## RbCaSb(100) surface (#129), 16.0 Å thick film
PBEsol results
ionization potential (IP): 3.46 eV

## RuPt (R-3m), (11-20) surface, 5.4 Å film
r2SCAN results
mean distance to the closest neighbouring atom: 2.565 Å
extent of the slab's atomic coordinates along the surface normal: 3.956 Å
min. internuclear distance: 2.537 Å

## Sr$_2$SbBr (#141)
r2SCAN results
elastic tensor component C$_{33}$: 34.20 GPa
elastic tensor component C$_{44}$: 13.13 GPa
ν$_{VRH}$: 0.230
longitudinal wave speed c$_L$ in a polycrystal: 3.410 km s⁻¹
transverse sound velocity v$_t$ of the polycrystalline aggregate: 2.020 km s⁻¹
Debye temperature Θ$_D$ from the average sound velocity: 200.6 K

## Hf$_2$TaSSe$_5$, Bi on the Ta site ($\mathrm{Bi_{Ta}}$) in a sheet, 1 in every 5 substituted
HSE06 results
DOS within ~0.4 eV of E$_F$: 0.132 states/eV per atom

## Cu$_2$AlBSe$_4$ (#82)
r2SCAN results
average volume per atom: 19.2 A^3/atom

## HfNbSn (#139)
r2SCAN+SOC results
DOS within ~0.2 eV of E$_F$: 0.456 states/eV per atom

## Cr$_4$AuGeC$_2$(11$\bar{2}$0) surface (#187), 7.2 Å thick film
PBEsol results
total magnetic moment per atom: 0.46 μB per atom

## SnTe2 (Pa-3), Sb substituting for Te, 1 in 16
optPBE-vdW results
remark: doubtful: the average over energy may be far from the value at the Fermi level itself, and can even change the other way
DOS within ~0.4 eV of E$_F$: 0.254 states/eV per atom

## MgLaIrGe$_2$ (#119)
rev-vdW-DF2 results
DOS within ~0.2 eV of E$_F$: 0.479 states/eV per atom

## Rb2PdH2 (I4/mmm)
PBEsol results
K$_0$: 16 GPa

## hcp iron (#194), Ge substitutional ($\mathrm{Ge_{Fe}}$), 1 in every 36 substituted
PBEsol+DMFT results
highest long-lived on-site d-electron moment in the paramagnetic (PM) phase: 1.729 μB
largest instantaneous d-shell magnetic moment: 2.396 μB

## Ge$_6$SiC (#1), neutral C vacancy ($\mathrm{V_{C}}$), 32-atom simulation cell, with respect to the elemental phases
r2SCAN results
remark: doubtful: it includes the strain energy of another functional's geometry
formation energy E$_f$: -0.99 eV

## Cu$_2$SnSSe$_2$ (#8), N on the S site ($\mathrm{N_{S}}$), 1 in every 6 substituted
HSE06 results
calculated widest gap in the density of states around E$_F$: 0.319 eV
calculated energy gap between occupied and unoccupied states: 0.000 eV

## Y$_2$CN$_2$O$_2$ (#194), neutral C vacancy ($\mathrm{V_{C}}$), supercell of 42 atoms
RS-DDH results
remark: doubtful
calculated widest gap in the density of states around E$_F$: 3.149 eV

## PtAgCu2 (P4/mmm)
rev-vdW-DF2 results
remark: doubtful: it includes the strain energy of another functional's geometry
formation enthalpy: -0.04 eV per atom

## Sr$_4$GaBi (#15), Pb on the Bi site ($\mathrm{Pb_{Bi}}$), 1 in every 4 substituted
r2SCAN results
substitution energy E$_{sub}$: 0.73 eV

## D03 Fe$_3$Ga, Hg on the Ga site ($\mathrm{Hg_{Ga}}$), 1 in every 8 substituted
r2SCAN+rVV10 results
substitution energy E$_{sub}$: 1.84 eV

## Sc2Ti2BiSb (I4mm), neutral Sb vacancy, 30-atom cell
r2SCAN results
average nearest-neighbor outward relaxation at the defect site: -0.037 Å
largest displacement of a host atom: 0.141 Å

## PtAg$_3$(11$\bar{2}$0) surface (#166), 8.4 Å thick film
HSE06 results
calculated band-gap energy: 0.00 eV

## NiCu$_3$(001) surface (#59), 8.6 Å thick film
r2SCAN results
surface energy per unit area: 1.74 J/m2

## Ta3W2Fe (P4/mmm), neutral W vacancy, 24-atom cell
PBEsol+DMFT results
highest long-lived on-site d-electron moment in the paramagnetic (PM) phase: 0.705 μB
largest instantaneous d-shell magnetic moment: 1.873 μB

## Ti$_2$VSi$_3$(010) surface (#38), 5.6 Å thick film
HISS results
remark: doubtful: it includes the strain energy of another functional's geometry
surface energy per unit area: 2.37 J/m2

## BaNiZnGe$_2$ (#22)
SevenNet-0 (machine-learned potential) results
average volume per atom: 20.6 A^3/atom

## YIn$_7$ (#225)
mBEEF results
DOS within ~0.4 eV of E$_F$: 0.467 states/eV per atom